DFT results

With HSE06 with spin-orbit coupling, we obtain for kesterite-type Cu2ZnSiTe4 an overall weight of one spin axis in the VB-edge spin texture with the HSE06 hybrid functional of 51 %, a CBM spin splitting (HSE06) of 0.000 meV, a coefficient of the k-linear term in the conduction-band-edge spin splitting calculated with HSE06 of 0.30 eV Å, a relative weight of the Rashba component in the HSE06 conduction-band-edge spin texture of 44 %, a single-axis share of the spin texture at the conduction band minimum in HSE06 of 79 % and an overall weight of one spin axis in the CB-edge spin texture with the HSE06 hybrid functional of 39 %.